Computed values

[r²SCAN] amorphous InGaZnO4, Zn atom (bonded to 4 O; 3.81 Å from the defect) at an O vacancy (charge 0; the missing O was bonded to 3 In; nearest metals In at 1.7 Å, In at 1.8 Å, In at 2.1 Å, Zn at 3.1 Å and In at 3.2 Å) (remark: not checked against measurements; a learned potential made the glass; with the core hole its sign may differ): initial-state Zn 1s binding-energy shift (relative to its element's mean in the defect-free film) = 0.34 eV, initial-state Zn 1s binding-energy shift (relative to the same atom without the defect) = -0.14 eV
[r²SCAN] amorphous In-Zn oxide (In:Zn = 1:2), Zn atom (bonded to 4 O; 3.46 Å from the defect) at interstitial H (charge +1; as a hydroxyl; nearest metals Zn at 2.3 Å, Zn at 2.4 Å, In at 2.4 Å, Zn at 2.4 Å and In at 2.8 Å) (remark: not checked against measurements; a learned potential made the glass; without the cell's charged background, about 0.2 eV higher per unit of positive charge; with the core hole its sign may differ): initial-state Zn 1s binding-energy shift (relative to its element's mean in the defect-free film) = 0.39 eV, initial-state Zn 1s binding-energy shift (relative to the same atom without the defect) = 0.04 eV
[r²SCAN] amorphous In-Zn oxide (In:Zn = 1:3), Zn atom (bonded to 5 O; to 4 O without the defect; 3.66 Å from the defect) at an O vacancy (charge 0; the missing O was bonded to 2 In and 2 Zn; nearest metals Zn at 1.5 Å, In at 1.9 Å, In at 2.4 Å, Zn at 2.6 Å and Zn at 3.0 Å) (remark: not checked against measurements; a learned potential made the glass; it may ionize in a larger cell; includes a lasting rearrangement of the glass; with the core hole its sign may differ): initial-state Zn 1s binding-energy shift (relative to its element's mean in the defect-free film) = -0.12 eV, initial-state Zn 1s binding-energy shift (relative to the same atom without the defect) = -0.14 eV
[r²SCAN] amorphous oxide with a metal composition of In:Ga:Zn = 2:1:3, Zn atom (bonded to 4 O; 2.99 Å from the defect) at an O vacancy holding two H (charge +2; as one H on metal and a hydroxyl; the missing O was bonded to 1 In and 3 Zn; nearest metals Zn at 1.7 Å, Zn at 2.2 Å, Zn at 2.2 Å, In at 2.5 Å and Zn at 3.0 Å) (remark: not checked against measurements; a learned potential made the glass; without the cell's charged background, about 0.2 eV higher per unit of positive charge; with the core hole its sign may differ): initial-state Zn 1s binding-energy shift (relative to its element's mean in the defect-free film) = -0.13 eV, initial-state Zn 1s binding-energy shift (relative to the same atom without the defect) = -0.07 eV